Calculated properties

According to r²SCAN+SOC, a (110)-oriented surface of monoclinic TiTa₂Nb₂ (space group C2/m) (8.7 Å thick) has a WF of 3.96 eV. At the HISS+SOC level, a (110)-oriented film of YSi₂ (about 8 Å thick, with scandium in place of the outermost yttrium) shows a WF of 4.02 eV. According to PBEsol, a (0001)-oriented surface of rhombohedral Fe₃Ir (space group R3̄m) (4.3 Å thick) has a WF of 4.36 eV. As measured, VO2 (P21/c) has a work function of 4.81 eV. At the r2SCAN level, a (100)-oriented surface of tetragonal rutile VO₂ (4.5 Å thick) shows a WF of 5.75 eV. According to r²SCAN+SOC, a (110)-oriented surface of tetragonal CuInSn₂ (space group P4/mmm) (6.8 Å thick) has a WF of 4.29 eV. At the HISS level, a (110)-oriented surface of tetragonal NbRhAu (space group I4mm) (7.1 Å thick) shows a WF of 4.95 eV. According to PBEsol, a (110)-oriented surface of tetragonal HfPdZn₄ (space group P4/mmm) (10.6 Å thick) has a WF of 4.38 eV. At the PBEsol level, the (110) surface of Cs2TlRuF6 (space group Fm-3m) (13.0 Å film) shows a WF of 3.66 eV. At the r2SCAN level, the (10-10) surface of TiCu3Al2 (space group P63/mmc) (7.1 Å film) shows a WF of 4.34 eV. According to WC, the (100) surface of Zr6PdIn (space group I4/mmm) (6.6 Å film) has a WF of 3.20 eV. At the HSE06 level, the (110) surface of Y3Zn2Ga (space group P4/mmm) (5.0 Å film) shows a WF of 3.44 eV. At the r²SCAN+D3(BJ)+SOC level, a (001)-oriented surface of monoclinic W₃Mo₂Ge₂Si₈ (space group C2/m) (11.4 Å thick) shows a WF of 4.19 eV. According to r2SCAN, a (101)-oriented surface of tetragonal ZrNb₄Mn₅ (space group P4/mmm) (6.0 Å thick) has a WF of 3.82 eV. According to GAM, the (110) surface of Au5Cu2 (space group C2/c) (8.9 Å film) has a WF of 4.75 eV. At the optB88-vdW level, a (110)-oriented surface of cubic La₂RuPd (space group Fm3̄m) (10.1 Å thick) shows a WF of 3.09 eV. At the LDA level, a (001)-oriented surface of orthorhombic Pd₆NiIn₅ (space group Immm) (19.4 Å thick) shows a WF of 4.54 eV. At the PBEsol level, a (010)-oriented surface of orthorhombic Cr₅Fe₃ (space group Cmmm) (3.9 Å thick) (remark: doubtful: the cells may be in different spin or electronic states, so their differences needn't come from the stated change) shows a WF of 4.81 eV. According to HSE06, a (110)-oriented surface of monoclinic Ta₂WMo₆ (space group C2/m) (8.4 Å thick) has a WF of 3.96 eV. At the HSE06 level, a (110)-oriented film of Pt₈Pd (around 12 Å thick, {100} surface in the parent cubic setting, substitutional Ir on the outermost Pt sites) shows a WF of 6.04 eV. According to r²SCAN+SOC, a (001)-oriented surface of orthorhombic RhSb (space group Pnma) (15.8 Å thick) has a WF of 4.67 eV. According to r2SCAN, the (11-20) surface of Sc2PBi (space group P63/mmc) (9.4 Å film) has a WF of 4.16 eV. According to r2SCAN, a (110)-oriented surface of cubic YScPt₂ (space group Fm3̄m) (9.5 Å thick) has a WF of 3.27 eV. According to r2SCAN, a (001)-oriented surface of monoclinic ZrTa₈Nb₂ (space group C2/m) (7.1 Å thick) has a WF of 3.82 eV. According to r2SCAN, a (101̄0)-oriented surface of hexagonal La₂CrAl₃ (space group P6₃/mmc) (4.9 Å thick) has a WF of 2.80 eV.